r2SCAN run on InGaZnO4 in a low-density amorphous state at 4.75 g/cm³, Ga atom (neighbours O at 1.83, 1.89 and 1.90 Å; H at 1.55 Å; nearest metal Zn at 3.06 Å; 1.55 Å from the defect) at interstitial H (charge -1; as H on metal; nearest metals Ga at 1.6 Å, In at 2.9 Å, Zn at 2.9 Å, In at 3.1 Å and Zn at 3.1 Å) (remark: not checked against measurements; a learned potential made the glass; the structure isn't a minimum in HSE06; usually not the lowest form at this charge; includes a lasting rearrangement of the glass; without the cell's charged background, about 0.2 eV higher per unit of positive charge; with the core hole its sign may differ) finished: Ga 1s binding energy shift without final-state effects, relative to the Ga average in the defect-free film = -0.09 eV, Ga 1s BE shift (initial state only, same atom, defective minus pristine) = -0.15 eV
r2SCAN run on In-Ga-O in the amorphous phase (In:Ga at. ratio 1:2), Ga atom (bonded to 4 O; 3.49 Å from the defect) at interstitial H (charge +1; as a hydroxyl; nearest metals Ga at 2.4 Å, Ga at 2.5 Å, In at 2.6 Å, In at 2.9 Å and In at 3.1 Å) (remark: not checked against measurements; a learned potential made the glass; without the cell's charged background, about 0.2 eV higher per unit of positive charge; with the core hole its sign may differ) finished: Ga 1s binding energy shift without final-state effects, relative to the Ga average in the defect-free film = 0.24 eV, Ga 1s BE shift (initial state only, same atom, defective minus pristine) = -0.01 eV
r2SCAN run on amorphous In-Ga-Zn oxide (In:Ga:Zn = 1:3:2), Ga atom (bonded to 4 O; 3.52 Å from the defect) at an O vacancy (charge +2; the missing O was bonded to 2 In and 1 Zn; nearest metals In at 2.2 Å, In at 2.5 Å, Zn at 2.7 Å, Ga at 3.4 Å and Ga at 3.5 Å) (remark: not checked against measurements; a learned potential made the glass; includes a lasting rearrangement of the glass; without the cell's charged background, about 0.2 eV higher per unit of positive charge; with the core hole its sign may differ) finished: Ga 1s binding energy shift without final-state effects, relative to the Ga average in the defect-free film = 0.69 eV, Ga 1s BE shift (initial state only, same atom, defective minus pristine) = 0.28 eV
r2SCAN run on amorphous In-Ga oxide (In:Ga = 1:1), Ga atom (bonded to 4 O; 3.58 Å from the defect) at an O vacancy (charge 0; the missing O was bonded to 1 In and 2 Ga; nearest metals Ga at 1.5 Å, Ga at 1.6 Å, In at 2.3 Å, In at 3.5 Å and Ga at 3.6 Å) (remark: not checked against measurements; a learned potential made the glass; includes a lasting rearrangement of the glass; with the core hole its sign may differ) finished: Ga 1s binding energy shift without final-state effects, relative to the Ga average in the defect-free film = 0.09 eV, Ga 1s BE shift (initial state only, same atom, defective minus pristine) = 0.03 eV
r2SCAN run on amorphous In-Ga-Zn-O (In:Ga:Zn = 1:1:2), Ga atom (bonded to 4 O; 3.51 Å from the defect) at interstitial H (charge -1; as H on metal; nearest metals Zn at 1.7 Å, Zn at 1.9 Å, In at 2.2 Å, Zn at 2.7 Å and Ga at 3.5 Å) (remark: not checked against measurements; a learned potential made the glass; usually not the lowest form at this charge; without the cell's charged background, about 0.2 eV higher per unit of positive charge; with the core hole its sign may differ) finished: Ga 1s binding energy shift without final-state effects, relative to the Ga average in the defect-free film = 0.08 eV, Ga 1s BE shift (initial state only, same atom, defective minus pristine) = -0.29 eV
r2SCAN run on In-Ga-O in the amorphous phase (In:Ga at. ratio 3:1), Ga atom (bonded to 5 O; 3.24 Å from the defect) at interstitial H (charge -1; as H on metal; nearest metals In at 1.7 Å, Ga at 2.3 Å, In at 3.0 Å, Ga at 3.2 Å and Ga at 3.2 Å) (remark: not checked against measurements; a learned potential made the glass; the structure isn't a minimum in HSE06; usually not the lowest form at this charge; includes a lasting rearrangement of the glass; without the cell's charged background, about 0.2 eV higher per unit of positive charge; with the core hole its sign may differ) finished: Ga 1s binding energy shift without final-state effects, relative to the Ga average in the defect-free film = -0.05 eV, Ga 1s BE shift (initial state only, same atom, defective minus pristine) = 0.26 eV
r2SCAN run on glassy Ga2O3, Ga atom (neighbours O at 1.85, 1.92, 1.96, 2.04, 2.09 and 2.10 Å; nearest metal Ga at 2.82 Å; 3.77 Å from the defect) at an O vacancy (charge +2; the missing O was bonded to 3 Ga; nearest metals Ga at 1.9 Å, Ga at 2.1 Å, Ga at 2.3 Å, Ga at 3.0 Å and Ga at 3.1 Å) (remark: not checked against measurements; a learned potential made the glass; includes a lasting rearrangement of the glass; without the cell's charged background, about 0.2 eV higher per unit of positive charge; with the core hole its sign may differ) finished: Ga 1s binding energy shift without final-state effects, relative to the Ga average in the defect-free film = -0.83 eV, Ga 1s BE shift (initial state only, same atom, defective minus pristine) = -0.48 eV
r2SCAN run on In-Ga-O in the amorphous phase (In:Ga at. ratio 1:5), Ga atom (bonded to 4 O; 3.72 Å from the defect) at an O vacancy (charge +2; the missing O was bonded to 4 Ga; nearest metals Ga at 2.2 Å, Ga at 2.2 Å, Ga at 2.5 Å, Ga at 2.7 Å and Ga at 3.5 Å) (remark: not checked against measurements; a learned potential made the glass; without the cell's charged background, about 0.2 eV higher per unit of positive charge; with the core hole its sign may differ) finished: Ga 1s binding energy shift without final-state effects, relative to the Ga average in the defect-free film = 0.27 eV, Ga 1s BE shift (initial state only, same atom, defective minus pristine) = 0.02 eV